First-principles data

Calculations on Ba₅B₃O₉Br [C222₁] with r2SCAN yield an EFG V_zz (Br) of -2.62 ×10²¹ V/m², a Br quadrupolar asymmetry parameter η_Q of 0.05, an abs(C_Q) for Br of 19.6 MHz and a highest nuclear quadrupole resonance frequency of bromine of 9.78 MHz.